Within HSE06, ZrHfAlC in P$\bar{3}$m1 is found to have a calculated band gap of 0.00 eV.

Within HSE03, BaCu2S2 in I41/amd (-3% biaxial strain in the (001) plane, other dimensions held) is found to have a calculated band gap of 2.40 eV. Measurements on unstrained BaCu2S2 (α, Pnma) find a band gap of 2.3 eV.